Simulation summary

When molybdenum phosphide (MoP) (P-6m2, #187) (+2% biaxial strain in the (11-20) plane, other dimensions held) is calculated with PET-MAD-S 1.6 (machine-learned potential), the energy relative to the unstrained cell is 17.92 meV/atom and the mean in-plane stress, positive in tension is 9.579 GPa. When Ni<sub>5</sub>Ag<sub>3</sub>In<sub>4</sub> (P3m1, #156) (+4.5% uniaxial strain along [11-20], other dimensions held) is calculated with r²SCAN (remark: doubtful), the energy relative to the unstrained cell is 17.06 meV/atom.